Simulation summary

| Formula | Space group | Case | Theory | Remark | Result |
|---|---|---|---|---|---|
| TiVAs | P4/nmm, No. 129 | (100) face, 5.3 Å film | DFT-r2SCAN | - | theoretical bandgap energy 0.00 eV |
| TaMn5Al4 | P4/mmm, No. 123 | - | DFT-PBEsol | - | incompressibility 176 GPa |
| CuGeAsSe | R3m, No. 160 | (11-20) face, 7.9 Å film | BEEF-vdW | doubtful: it includes the strain energy of another functional's geometry | E_surf 0.47 J/m2 |
| TiMo2Si5Ge | C2, No. 5 | - | DFT-r2SCAN | - | average distance from Ge to its 10 nearest neighbors 2.657 angstrom; average distance from Si to its 10 nearest neighbors 2.645 angstrom |
| In3Ga3SeTe5 | Cm, No. 8 | isolated sheet, 1 layer | HSE06+D3 | - | theoretical bandgap energy 2.08 eV |
| MoRh3Zn2 | P4/mmm, No. 123 | (110) face, 8.0 Å film | DFT-PBEsol | - | density of states within about 0.2 eV of the Fermi energy 0.640 states/eV per atom |
| TiIrCoAl | P4mm, No. 99 | - | DFT-PBEsol | - | density of states within about 0.4 eV of the Fermi energy 0.774 states/eV per atom |
| Hf4TiC5 | I4/m, No. 87 | (100) face, 14.4 Å film | DFT-PBEsol | - | E_surf 2.67 J/m2 |
| YSc4Pd5 | P4/mmm, No. 123 | (110) face, 9.4 Å film | DFT-PBEsol | doubtful | density of states within about 0.2 eV of the Fermi energy 0.700 states/eV per atom |
| BaPbCl4 | P4/mmm | - | optB88-vdW | - | frequency of the lowest Γ-point optical mode (negative values denote imaginary frequencies) 41.20 cm⁻¹ |
| CdHfBi | Fmmm, No. 69 | - | DFT-r2SCAN | - | density of states within about 0.4 eV of the Fermi energy 0.453 states/eV per atom |
| Rh6CoPt2 | C2/m, No. 12 | (100) face, 10.8 Å film | DFT-r2SCAN | - | ⟨d_NN⟩ 2.607 angstrom; extent of the slab's atomic coordinates along the surface normal 9.943 angstrom; shortest nearest-neighbor distance 2.517 angstrom |